[DFT-HSE06] HfMnCoRh (space group F-43m): net moment = 1.27 μB per atom
[LDA+SOC] MgCeSn (space group I4/mmm, no. 139), +3% (100) biaxial strain, out-of-plane dimension fixed: net moment = 0.27 μB per atom
[DFT-PBEsol] Fe7Ga (space group I4/mmm): net moment = 1.91 μB per atom
[mBEEF] CdMn2SnO6 (space group R3, no. 146): net moment = 0.80 μB per atom
[WC] WMn2Pt (space group P4/mmm): net moment = 0.46 μB per atom
[DFT-r2SCAN] Pt2Co3 (space group R-3m, no. 166), fixed Pt2Cu3 cell: net moment = 1.28 μB per atom
[DFT-PBEsol] V3S3SeTe2 (space group Cm, no. 8), fixed Mo3S3SeTe2 cell: net moment = 0.25 μB per atom
[DFT-PBEsol] HfZrMoCo (space group P4mm): net moment = 0.06 μB per atom